Relaxed structures from a DFT study of In at the Σ3 (110) twist grain boundary in bcc Mo

They can include metastable forms and reference structures, such as a clean host or a free molecule. Learned potentials proposed many of the starting structures, and made any amorphous part.

A periodic cell (InMo155), relaxed in r2SCAN with the first 24 atoms held:
156
Lattice="7.7178 5.4573 0 -7.7178 5.4573 0 -1.2939 -1.0299 29.1011" pbc="T T T"
Mo -3.859 4.106 0.008
Mo 3.859 4.106 0.008
Mo -3.859 6.834 0.008
Mo 3.859 6.834 0.008
Mo -1.278 2.285 0.075
Mo 1.276 3.164 0.08
Mo -1.278 5.014 0.075
Mo 6.44 5.014 0.075
Mo -6.442 5.892 0.08
Mo 1.276 5.893 0.08
Mo -1.278 7.742 0.075
Mo 1.276 8.621 0.08
Mo -3.873 1.317 26.81
Mo 1.288 2.204 26.816
Mo -3.873 4.046 26.81
Mo 3.845 4.046 26.81
Mo -6.43 4.932 26.816
Mo 1.288 4.933 26.816
Mo -3.873 6.774 26.81
Mo 1.288 7.661 26.816
Mo -1.293 0.379 26.88
Mo -1.293 3.108 26.88
Mo -1.293 5.836 26.88
Mo -1.293 8.565 26.88
Mo -0.002 1.369 2.284
Mo 2.573 2.284 2.269
Mo -2.576 3.188 2.27
Mo -0.002 4.098 2.283
Mo -5.145 5.012 2.27
Mo 2.573 5.013 2.27
Mo -2.576 5.917 2.269
Mo 5.142 5.917 2.271
Mo -0.002 6.827 2.283
Mo 2.572 7.742 2.269
Mo -2.576 8.646 2.27
Mo -0.003 9.555 2.284
Mo -1.292 2.291 4.497
Mo 1.283 3.195 4.495
Mo -3.864 4.107 4.489
Mo 3.854 4.106 4.49
Mo -1.292 5.019 4.497
Mo 6.426 5.019 4.497
Mo -6.435 5.924 4.495
Mo 1.284 5.923 4.495
Mo -3.863 6.836 4.49
Mo 3.855 6.835 4.491
Mo -1.292 7.747 4.497
Mo 1.283 8.651 4.496
Mo -0.008 1.386 6.723
Mo 2.568 2.294 6.725
Mo -2.582 3.204 6.723
Mo -0.007 4.115 6.722
Mo -5.149 5.023 6.724
Mo 2.568 5.024 6.724
Mo -2.583 5.933 6.722
Mo 5.134 5.932 6.721
Mo -0.007 6.843 6.723
Mo 2.569 7.751 6.724
Mo -2.582 8.663 6.721
Mo -0.008 9.573 6.722
Mo -1.299 2.306 8.946
Mo 1.276 3.208 8.95
Mo -6.44 5.937 8.949
Mo 1.278 5.936 8.949
Mo -1.296 7.761 8.948
Mo 1.278 8.666 8.946
Mo -3.871 4.123 8.959
Mo 3.849 4.121 8.952
Mo -1.298 5.033 8.951
Mo 6.422 5.036 8.95
Mo -3.869 6.849 8.954
Mo 3.85 6.852 8.956
Mo -0.012 1.407 11.167
Mo 2.567 2.312 11.174
Mo -2.59 3.221 11.188
Mo -0.012 4.132 11.167
Mo -5.163 5.033 11.17
Mo 2.562 5.039 11.174
Mo -2.587 5.944 11.174
Mo 5.133 5.942 11.174
Mo -0.009 6.861 11.162
Mo 2.562 7.765 11.176
Mo -2.584 8.672 11.169
Mo -0.011 9.585 11.159
Mo -6.482 5.946 13.341
Mo -1.297 2.35 13.382
Mo 1.266 3.215 13.374
Mo 3.852 4.111 13.432
Mo -1.279 5.074 13.367
Mo 6.429 5.059 13.357
Mo 1.27 5.939 13.387
Mo 3.851 6.832 13.431
Mo -3.846 6.863 13.404
Mo -1.283 7.8 13.368
Mo 1.267 8.657 13.372
Mo -3.877 4.104 13.454
Mo -0.079 1.335 15.662
Mo -2.598 2.172 15.747
Mo 0.001 4.034 15.688
Mo -2.514 4.87 15.743
Mo 5.133 4.91 15.733
In -5.135 5.772 15.725
Mo 2.57 5.787 15.749
Mo -0.016 6.761 15.674
Mo -2.608 7.631 15.735
Mo -0.005 9.484 15.686
Mo -5.156 2.979 15.755
Mo 2.571 3.129 15.76
Mo 1.279 2.173 17.923
Mo -3.879 4.018 17.936
Mo -1.295 8.547 17.939
Mo -1.301 0.363 17.953
Mo -1.293 3.087 17.962
Mo 3.849 4.01 17.955
Mo -6.478 4.895 18.005
Mo 1.268 4.925 17.954
Mo -1.285 5.817 17.953
Mo 3.856 6.717 17.963
Mo -3.834 6.754 18.018
Mo 1.274 7.631 17.952
Mo -0.016 1.286 20.175
Mo -2.585 2.202 20.163
Mo -5.149 3.091 20.172
Mo 2.557 3.102 20.176
Mo -0.005 3.999 20.157
Mo -2.574 4.913 20.18
Mo 5.143 4.918 20.172
Mo -5.158 5.827 20.183
Mo 2.562 5.824 20.171
Mo -0.014 6.741 20.167
Mo -2.574 7.653 20.176
Mo -0.015 9.461 20.171
Mo -1.294 0.377 22.4
Mo -3.865 1.288 22.4
Mo 1.274 2.194 22.401
Mo -1.293 3.104 22.409
Mo -3.867 4.017 22.4
Mo 3.851 4.017 22.397
Mo -6.441 4.921 22.4
Mo 1.273 4.922 22.401
Mo -1.297 5.832 22.399
Mo -3.868 6.747 22.399
Mo 1.274 7.65 22.398
Mo -1.295 8.564 22.416
Mo -0.01 1.295 24.622
Mo -2.578 2.198 24.619
Mo -5.154 3.114 24.61
Mo 2.563 3.114 24.61
Mo -7.728 4.025 24.619
Mo -0.011 4.025 24.619
Mo -2.578 4.928 24.621
Mo 5.137 4.93 24.626
Mo -5.154 5.843 24.608
Mo 2.564 5.843 24.607
Mo -0.007 6.752 24.626
Mo -2.577 7.657 24.619

A periodic cell (InMo155), relaxed in r2SCAN with the first 24 atoms held:
156
Lattice="7.7178 5.4573 0 -7.7178 5.4573 0 -1.2939 -1.0299 29.1011" pbc="T T T"
Mo -3.859 4.106 0.008
Mo 3.859 4.106 0.008
Mo -3.859 6.834 0.008
Mo 3.859 6.834 0.008
Mo -1.278 2.285 0.075
Mo 1.276 3.164 0.08
Mo -1.278 5.014 0.075
Mo 6.44 5.014 0.075
Mo -6.442 5.892 0.08
Mo 1.276 5.893 0.08
Mo -1.278 7.742 0.075
Mo 1.276 8.621 0.08
Mo -3.873 1.317 26.81
Mo 1.288 2.204 26.816
Mo -3.873 4.046 26.81
Mo 3.845 4.046 26.81
Mo -6.43 4.932 26.816
Mo 1.288 4.933 26.816
Mo -3.873 6.774 26.81
Mo 1.288 7.661 26.816
Mo -1.293 0.379 26.88
Mo -1.293 3.108 26.88
Mo -1.293 5.836 26.88
Mo -1.293 8.565 26.88
Mo -0.001 1.369 2.286
Mo 2.573 2.283 2.269
Mo -2.575 3.188 2.272
Mo -0.001 4.098 2.282
Mo -5.144 5.012 2.271
Mo 2.573 5.012 2.272
Mo -2.575 5.916 2.269
Mo 5.144 5.917 2.268
Mo -0.002 6.826 2.285
Mo 2.574 7.741 2.271
Mo -2.576 8.646 2.273
Mo -0.002 9.553 2.281
Mo -1.29 2.289 4.497
Mo 1.286 3.194 4.498
Mo -3.86 4.106 4.49
Mo 3.858 4.108 4.486
Mo -1.29 5.017 4.499
Mo 6.428 5.018 4.499
Mo -6.434 5.918 4.491
Mo 1.285 5.922 4.496
Mo -3.862 6.834 4.493
Mo 3.856 6.834 4.493
Mo -1.29 7.747 4.497
Mo 1.285 8.651 4.497
Mo -0.004 1.386 6.727
Mo 2.571 2.292 6.714
Mo -2.58 3.202 6.722
Mo -0.005 4.113 6.724
Mo -5.146 5.021 6.731
Mo 2.569 5.023 6.732
Mo -2.577 5.932 6.723
Mo 5.137 5.931 6.723
Mo -0.003 6.843 6.725
Mo 2.572 7.751 6.722
Mo -2.579 8.66 6.725
Mo -0.003 9.571 6.724
Mo -1.296 2.296 8.946
Mo 1.287 3.204 8.947
Mo -3.868 4.114 8.947
Mo -1.295 5.028 8.939
Mo 1.286 5.942 8.942
Mo -1.289 7.764 8.95
Mo 3.85 4.116 8.956
Mo 6.425 5.031 8.951
Mo -6.432 5.939 8.951
Mo -3.869 6.853 8.951
Mo 3.858 6.856 8.966
Mo 1.276 8.655 8.96
Mo 0.027 4.101 11.11
Mo -2.617 5.961 11.124
Mo -0.008 1.389 11.171
Mo 2.567 2.308 11.19
Mo -2.576 3.226 11.206
Mo -5.159 5.035 11.176
Mo 2.577 5.038 11.178
Mo 5.131 5.932 11.173
Mo -0.02 6.837 11.191
Mo 2.568 7.768 11.166
Mo -2.582 8.682 11.178
Mo -0.001 9.596 11.162
Mo -1.282 2.275 13.368
Mo 1.255 3.219 13.391
In -1.274 5.089 13.402
Mo 6.435 5.073 13.381
Mo -6.442 5.94 13.393
Mo 1.347 5.978 13.383
Mo -3.862 6.83 13.443
Mo 3.864 6.821 13.442
Mo -1.291 7.88 13.376
Mo 1.263 8.678 13.379
Mo -3.933 4.066 13.464
Mo 3.847 4.096 13.455
Mo -0.007 1.29 15.696
Mo -5.159 3.056 15.745
Mo 0.013 3.996 15.724
Mo 5.13 4.914 15.741
Mo -0.017 6.755 15.676
Mo -0.008 9.485 15.697
Mo -2.593 2.18 15.751
Mo 2.572 3.063 15.762
Mo -2.621 4.908 15.787
Mo -5.151 5.804 15.772
Mo 2.578 5.788 15.759
Mo -2.594 7.654 15.754
Mo 1.268 7.638 17.94
Mo -1.298 0.362 17.955
Mo 1.272 2.187 17.959
Mo -1.292 3.087 17.954
Mo -3.871 3.994 17.958
Mo 3.849 3.997 17.964
Mo -6.444 4.917 17.953
Mo 1.271 4.914 17.953
Mo -1.305 5.825 17.957
Mo -3.869 6.731 17.966
Mo 3.847 6.726 17.958
Mo -1.296 8.552 17.951
Mo -0.012 1.279 20.169
Mo -2.581 2.194 20.172
Mo -5.16 3.094 20.176
Mo 2.561 3.097 20.174
Mo -0.012 4.01 20.168
Mo -2.581 4.921 20.173
Mo 5.136 4.922 20.173
Mo -5.156 5.822 20.172
Mo 2.56 5.826 20.17
Mo -0.014 6.735 20.163
Mo -2.58 7.65 20.176
Mo -0.011 9.464 20.165
Mo -1.296 0.377 22.405
Mo -3.867 1.289 22.401
Mo 1.274 2.193 22.4
Mo -1.295 3.105 22.405
Mo -3.868 4.018 22.4
Mo 3.851 4.019 22.4
Mo -6.444 4.923 22.401
Mo 1.273 4.922 22.4
Mo -1.294 5.835 22.406
Mo -3.867 6.746 22.4
Mo 1.275 7.651 22.398
Mo -1.294 8.563 22.406
Mo -0.01 1.297 24.62
Mo -2.578 2.199 24.621
Mo -5.155 3.114 24.608
Mo 2.563 3.115 24.609
Mo -7.728 4.025 24.62
Mo -0.009 4.025 24.621
Mo -2.579 4.928 24.621
Mo 5.14 4.928 24.62
Mo -5.155 5.843 24.609
Mo 2.563 5.843 24.608
Mo -0.01 6.753 24.621
Mo -2.579 7.657 24.62

A periodic cell (InMo155), relaxed in r2SCAN with the first 24 atoms held:
156
Lattice="7.7178 5.4573 0 -7.7178 5.4573 0 -1.2939 -1.0299 29.1011" pbc="T T T"
Mo -3.859 4.106 0.008
Mo 3.859 4.106 0.008
Mo -3.859 6.834 0.008
Mo 3.859 6.834 0.008
Mo -1.278 2.285 0.075
Mo 1.276 3.164 0.08
Mo -1.278 5.014 0.075
Mo 6.44 5.014 0.075
Mo -6.442 5.892 0.08
Mo 1.276 5.893 0.08
Mo -1.278 7.742 0.075
Mo 1.276 8.621 0.08
Mo -3.873 1.317 26.81
Mo 1.288 2.204 26.816
Mo -3.873 4.046 26.81
Mo 3.845 4.046 26.81
Mo -6.43 4.932 26.816
Mo 1.288 4.933 26.816
Mo -3.873 6.774 26.81
Mo 1.288 7.661 26.816
Mo -1.293 0.379 26.88
Mo -1.293 3.108 26.88
Mo -1.293 5.836 26.88
Mo -1.293 8.565 26.88
Mo 0.002 1.352 2.283
Mo 2.577 2.266 2.27
Mo -2.572 3.171 2.269
Mo 0.002 4.08 2.283
Mo -5.142 4.995 2.27
Mo 2.577 4.995 2.271
Mo -2.572 5.899 2.269
Mo 5.146 5.898 2.269
Mo 0.002 6.809 2.283
Mo 2.577 7.723 2.27
Mo -2.571 8.628 2.269
Mo 0.002 9.537 2.283
Mo -1.284 2.255 4.496
Mo 1.292 3.16 4.496
Mo -3.855 4.072 4.49
Mo 3.863 4.073 4.49
Mo -1.283 4.984 4.495
Mo 6.434 4.985 4.496
Mo -6.426 5.889 4.495
Mo 1.291 5.888 4.495
Mo -3.854 6.802 4.489
Mo 3.863 6.803 4.49
Mo -1.284 7.713 4.496
Mo 1.292 8.617 4.496
Mo 0.006 1.333 6.722
Mo 2.581 2.244 6.724
Mo -2.569 3.154 6.723
Mo 0.006 4.062 6.722
Mo -5.136 4.973 6.723
Mo 2.582 4.973 6.722
Mo -2.57 5.883 6.722
Mo 5.148 5.882 6.722
Mo 0.006 6.791 6.722
Mo 2.581 7.7 6.722
Mo -2.57 8.612 6.723
Mo 0.006 9.52 6.722
Mo -1.28 2.239 8.95
Mo 1.297 3.14 8.946
Mo -1.28 4.967 8.95
Mo 6.438 4.968 8.949
Mo -6.422 5.871 8.95
Mo 1.293 5.867 8.949
Mo -1.281 7.694 8.947
Mo 1.294 8.6 8.947
Mo -3.851 4.054 8.953
Mo 3.866 4.052 8.956
Mo -3.849 6.781 8.959
Mo 3.865 6.782 8.952
Mo 0.01 1.314 11.165
Mo 2.587 2.224 11.187
Mo -2.571 3.129 11.173
Mo 0.009 4.04 11.165
Mo -5.134 4.957 11.172
Mo 2.582 4.959 11.175
Mo -2.559 5.867 11.172
Mo 5.153 5.861 11.174
Mo 0.007 6.776 11.16
Mo 2.58 7.686 11.167
Mo -2.565 8.593 11.177
Mo 0.006 9.499 11.161
Mo -1.239 4.955 13.338
Mo -1.264 2.23 13.366
Mo 1.298 3.099 13.382
Mo -3.879 4.016 13.401
Mo 3.866 4.05 13.436
Mo 6.447 4.964 13.381
Mo -6.44 5.833 13.364
Mo 1.288 5.846 13.359
Mo 3.864 6.771 13.435
Mo -1.269 7.699 13.371
Mo 1.28 8.565 13.369
Mo -3.842 6.778 13.455
Mo -0.006 1.329 15.681
Mo -5.111 3.167 15.741
Mo 0.078 4.03 15.659
In -2.586 5.022 15.732
Mo 5.143 5.003 15.746
Mo -5.209 5.924 15.746
Mo 2.582 5.886 15.74
Mo 0.001 6.795 15.684
Mo 0.01 9.515 15.668
Mo -2.575 2.205 15.754
Mo 2.595 3.166 15.754
Mo -2.57 7.813 15.759
Mo -1.283 3.169 17.923
Mo -3.84 6.777 17.936
Mo 1.289 7.71 17.937
Mo -1.274 0.416 17.953
Mo 1.287 2.254 17.96
Mo -3.887 4.042 18.019
Mo 3.858 4.081 17.965
Mo -6.438 4.984 17.95
Mo 1.296 4.98 17.953
Mo -1.244 5.904 18.006
Mo 3.866 6.786 17.955
Mo -1.278 8.626 17.953
Mo -0.004 1.34 20.157
Mo -2.563 2.236 20.176
Mo -5.148 3.144 20.175
Mo 2.58 3.137 20.162
Mo 0.007 4.053 20.175
Mo -2.564 4.97 20.184
Mo 5.15 4.973 20.172
Mo -5.15 5.884 20.18
Mo 2.569 5.879 20.172
Mo 0.006 6.794 20.173
Mo -2.573 7.706 20.173
Mo 0.006 9.513 20.167
Mo -1.284 0.409 22.407
Mo -3.858 1.325 22.398
Mo 1.282 2.228 22.403
Mo -1.285 3.138 22.408
Mo -3.857 4.053 22.399
Mo 3.858 4.054 22.4
Mo -6.432 4.958 22.391
Mo 1.282 4.954 22.393
Mo -1.288 5.867 22.406
Mo -3.858 6.782 22.4
Mo 1.283 7.683 22.409
Mo -1.285 8.596 22.406
Mo -0.004 1.313 24.618
Mo -2.573 2.218 24.621
Mo -5.15 3.133 24.608
Mo 2.569 3.133 24.608
Mo -7.725 4.045 24.626
Mo -0.005 4.044 24.622
Mo -2.573 4.947 24.619
Mo 5.145 4.947 24.618
Mo -5.15 5.861 24.611
Mo 2.571 5.858 24.616
Mo -0.004 6.77 24.62
Mo -2.575 7.675 24.621

A periodic cell (InMo155), relaxed in r2SCAN with the first 24 atoms held:
156
Lattice="7.7178 5.4573 0 -7.7178 5.4573 0 -1.2939 -1.0299 29.1011" pbc="T T T"
Mo -3.859 4.106 0.008
Mo 3.859 4.106 0.008
Mo -3.859 6.834 0.008
Mo 3.859 6.834 0.008
Mo -1.278 2.285 0.075
Mo 1.276 3.164 0.08
Mo -1.278 5.014 0.075
Mo 6.44 5.014 0.075
Mo -6.442 5.892 0.08
Mo 1.276 5.893 0.08
Mo -1.278 7.742 0.075
Mo 1.276 8.621 0.08
Mo -3.873 1.317 26.81
Mo 1.288 2.204 26.816
Mo -3.873 4.046 26.81
Mo 3.845 4.046 26.81
Mo -6.43 4.932 26.816
Mo 1.288 4.933 26.816
Mo -3.873 6.774 26.81
Mo 1.288 7.661 26.816
Mo -1.293 0.379 26.88
Mo -1.293 3.108 26.88
Mo -1.293 5.836 26.88
Mo -1.293 8.565 26.88
Mo 0.002 1.352 2.282
Mo 2.577 2.267 2.272
Mo -2.571 3.17 2.269
Mo 0.002 4.081 2.286
Mo -5.14 4.995 2.269
Mo 2.576 4.995 2.269
Mo -2.571 5.9 2.271
Mo 5.147 5.9 2.271
Mo 0.003 6.812 2.281
Mo 2.577 7.724 2.273
Mo -2.571 8.629 2.27
Mo 0.003 9.539 2.285
Mo -1.284 2.257 4.499
Mo 1.292 3.162 4.496
Mo -3.854 4.075 4.492
Mo 3.864 4.076 4.493
Mo -1.282 4.99 4.492
Mo 6.434 4.987 4.497
Mo -6.425 5.891 4.498
Mo 1.292 5.89 4.498
Mo -3.856 6.803 4.49
Mo 3.861 6.801 4.486
Mo -1.284 7.715 4.498
Mo 1.292 8.619 4.496
Mo 0.007 1.336 6.723
Mo 2.583 2.247 6.723
Mo -2.568 3.157 6.713
Mo 0.007 4.064 6.727
Mo -5.139 4.975 6.724
Mo 2.583 4.976 6.724
Mo -2.57 5.886 6.729
Mo 5.151 5.884 6.731
Mo 0.005 6.793 6.724
Mo 2.582 7.704 6.726
Mo -2.57 8.613 6.72
Mo 0.006 9.522 6.724
Mo -1.286 2.243 8.948
Mo 1.297 3.152 8.945
Mo 6.431 4.963 8.942
Mo -6.421 5.876 8.937
Mo -3.848 6.792 8.947
Mo 1.29 8.598 8.949
Mo 3.861 4.048 8.966
Mo -3.847 4.052 8.951
Mo -1.285 4.966 8.951
Mo 1.296 5.874 8.951
Mo 3.869 6.789 8.957
Mo -1.275 7.708 8.961
Mo -0.025 1.348 11.108
Mo -5.098 4.94 11.122
Mo 2.578 2.218 11.207
Mo -2.565 3.136 11.19
Mo 0.01 4.06 11.171
Mo 2.589 4.971 11.175
Mo -2.557 5.866 11.176
Mo 5.143 5.862 11.18
Mo 0.003 6.767 11.16
Mo 2.585 7.678 11.178
Mo -2.567 8.591 11.167
Mo 0.022 9.525 11.191
Mo -1.249 2.227 13.384
Mo 1.287 3.177 13.372
Mo -3.852 4.05 13.446
Mo 3.857 4.059 13.449
Mo 6.372 4.929 13.38
Mo -1.272 4.964 13.387
In -6.442 5.822 13.393
Mo 1.285 5.837 13.382
Mo -1.259 7.685 13.373
Mo 1.291 8.488 13.372
Mo -3.779 6.812 13.468
Mo 3.871 6.786 13.46
Mo -0.026 1.363 15.726
Mo -0.002 4.067 15.692
Mo 2.579 5.875 15.749
Mo 0.001 6.788 15.692
Mo -2.566 7.728 15.743
Mo 0.007 9.518 15.674
Mo -2.583 2.263 15.758
Mo -5.133 3.139 15.757
Mo 2.587 3.152 15.762
Mo -2.577 4.984 15.768
Mo 5.13 4.996 15.761
Mo -5.106 5.882 15.791
Mo -1.277 8.613 17.94
Mo -1.281 0.423 17.956
Mo 1.282 2.253 17.955
Mo -1.283 3.151 17.96
Mo -3.857 4.06 17.966
Mo 3.865 4.066 17.96
Mo -6.423 4.971 17.954
Mo 1.288 4.977 17.954
Mo -1.283 5.877 17.952
Mo -3.854 6.798 17.96
Mo 3.861 6.795 17.965
Mo 1.286 7.702 17.951
Mo -0.001 1.326 20.167
Mo -2.57 2.239 20.175
Mo -5.147 3.144 20.174
Mo 2.573 3.141 20.172
Mo -0.001 4.058 20.169
Mo -2.571 4.971 20.173
Mo 5.149 4.967 20.171
Mo -5.146 5.872 20.173
Mo 2.572 5.872 20.173
Mo -0.002 6.787 20.165
Mo -2.567 7.699 20.176
Mo 0.002 9.516 20.163
Mo -1.287 0.408 22.407
Mo -3.859 1.322 22.401
Mo 1.281 2.225 22.399
Mo -1.287 3.138 22.407
Mo -3.859 4.051 22.401
Mo 3.858 4.051 22.401
Mo -6.437 4.953 22.399
Mo 1.282 4.954 22.399
Mo -1.287 5.865 22.408
Mo -3.859 6.779 22.401
Mo 1.281 7.682 22.399
Mo -1.288 8.593 22.405
Mo -0.006 1.313 24.621
Mo -2.575 2.216 24.619
Mo -5.15 3.13 24.61
Mo 2.567 3.132 24.61
Mo -7.723 4.042 24.621
Mo -0.006 4.04 24.62
Mo -2.575 4.944 24.621
Mo 5.144 4.945 24.62
Mo -5.15 5.86 24.61
Mo 2.567 5.86 24.609
Mo -0.006 6.769 24.62
Mo -2.575 7.674 24.619

A periodic cell (InMo155), relaxed in r2SCAN with the first 24 atoms held:
156
Lattice="7.7178 5.4573 0 -7.7178 5.4573 0 -1.2939 -1.0299 29.1011" pbc="T T T"
Mo -3.859 4.106 0.008
Mo 3.859 4.106 0.008
Mo -3.859 6.834 0.008
Mo 3.859 6.834 0.008
Mo -1.278 2.285 0.075
Mo 1.276 3.164 0.08
Mo -1.278 5.014 0.075
Mo 6.44 5.014 0.075
Mo -6.442 5.892 0.08
Mo 1.276 5.893 0.08
Mo -1.278 7.742 0.075
Mo 1.276 8.621 0.08
Mo -3.873 1.317 26.81
Mo 1.288 2.204 26.816
Mo -3.873 4.046 26.81
Mo 3.845 4.046 26.81
Mo -6.43 4.932 26.816
Mo 1.288 4.933 26.816
Mo -3.873 6.774 26.81
Mo 1.288 7.661 26.816
Mo -1.293 0.379 26.88
Mo -1.293 3.108 26.88
Mo -1.293 5.836 26.88
Mo -1.293 8.565 26.88
Mo -0.002 1.368 2.285
Mo 2.572 2.283 2.269
Mo -2.576 3.187 2.272
Mo -0.002 4.096 2.283
Mo -5.146 5.011 2.272
Mo 2.572 5.011 2.272
Mo -2.576 5.915 2.27
Mo 5.141 5.914 2.269
Mo -0.003 6.825 2.285
Mo 2.573 7.741 2.269
Mo -2.576 8.644 2.272
Mo -0.003 9.554 2.284
Mo -1.295 2.285 4.494
Mo 1.281 3.192 4.497
Mo -3.864 4.104 4.492
Mo 3.853 4.103 4.491
Mo -1.293 5.016 4.498
Mo 6.425 5.018 4.498
Mo -6.435 5.92 4.495
Mo 1.284 5.923 4.492
Mo -3.865 6.832 4.492
Mo 3.853 6.832 4.493
Mo -1.294 7.744 4.497
Mo 1.281 8.648 4.497
Mo -0.009 1.382 6.728
Mo 2.567 2.289 6.725
Mo -2.584 3.202 6.724
Mo -0.009 4.109 6.715
Mo -5.153 5.018 6.725
Mo 2.566 5.018 6.727
Mo -2.585 5.931 6.723
Mo 5.134 5.93 6.723
Mo -0.01 6.838 6.728
Mo 2.566 7.748 6.726
Mo -2.583 8.66 6.722
Mo -0.009 9.567 6.721
Mo 1.271 3.209 8.946
Mo -1.297 5.023 8.948
Mo -6.445 5.925 8.943
Mo 1.273 5.931 8.95
Mo -3.872 6.845 8.943
Mo -1.296 7.763 8.944
Mo -1.297 2.3 8.951
Mo -3.873 4.112 8.954
Mo 3.847 4.118 8.952
Mo 6.414 5.022 8.957
Mo 3.846 6.844 8.953
Mo 1.28 8.667 8.957
Mo 2.525 2.316 11.13
Mo -2.558 5.927 11.13
Mo -0.025 1.397 11.162
Mo -2.594 3.198 11.18
Mo -0.015 4.124 11.175
Mo -5.155 5.044 11.197
Mo 2.564 5.041 11.18
Mo 5.133 5.946 11.171
Mo -0.006 6.853 11.163
Mo 2.554 7.751 11.176
Mo -2.594 8.655 11.194
Mo -0.014 9.581 11.156
Mo -1.289 2.33 13.381
Mo 1.269 3.215 13.386
Mo 3.848 4.178 13.438
Mo -1.306 5.058 13.384
Mo 6.423 5.076 13.375
Mo -6.514 5.896 13.387
Mo 1.259 5.933 13.389
Mo 3.845 6.827 13.448
Mo -1.235 7.829 13.385
Mo 1.264 8.648 13.389
Mo -3.88 4.017 13.451
In -3.876 6.825 13.465
Mo -0.021 1.301 15.691
Mo 2.568 3.06 15.744
Mo -0.012 4.027 15.696
Mo -2.591 4.908 15.75
Mo 5.126 4.916 15.746
Mo -0.004 6.748 15.699
Mo -0.01 9.485 15.697
Mo -2.59 2.182 15.75
Mo -5.152 3.065 15.765
Mo -5.169 5.783 15.78
Mo 2.565 5.803 15.759
Mo -2.558 7.654 15.787
Mo -1.296 3.099 17.948
Mo 1.279 4.913 17.946
Mo -1.294 0.368 17.953
Mo 1.273 2.194 17.952
Mo -3.866 4.001 17.963
Mo 3.848 4.003 17.959
Mo -6.447 4.919 17.955
Mo -1.291 5.819 17.958
Mo -3.865 6.729 17.976
Mo 3.851 6.729 17.963
Mo 1.273 7.645 17.956
Mo -1.29 8.556 17.953
Mo -0.011 1.281 20.163
Mo -2.579 2.196 20.173
Mo -5.156 3.1 20.172
Mo 2.561 3.1 20.173
Mo -0.009 4.011 20.168
Mo -2.578 4.922 20.177
Mo 5.14 4.921 20.172
Mo -5.153 5.83 20.17
Mo 2.564 5.827 20.172
Mo -0.011 6.742 20.164
Mo -2.579 7.652 20.173
Mo -0.009 9.47 20.177
Mo -1.295 0.382 22.408
Mo -3.865 1.291 22.398
Mo 1.276 2.194 22.4
Mo -1.292 3.106 22.405
Mo -3.867 4.02 22.401
Mo 3.852 4.02 22.4
Mo -6.444 4.924 22.397
Mo 1.275 4.925 22.399
Mo -1.295 5.836 22.406
Mo -3.866 6.749 22.4
Mo 1.276 7.649 22.403
Mo -1.293 8.564 22.404
Mo -0.009 1.297 24.62
Mo -2.579 2.201 24.622
Mo -5.154 3.116 24.608
Mo 2.563 3.115 24.608
Mo -7.727 4.027 24.621
Mo -0.009 4.026 24.62
Mo -2.577 4.928 24.62
Mo 5.139 4.928 24.619
Mo -5.153 5.844 24.611
Mo 2.565 5.843 24.61
Mo -0.009 6.755 24.62
Mo -2.578 7.657 24.622
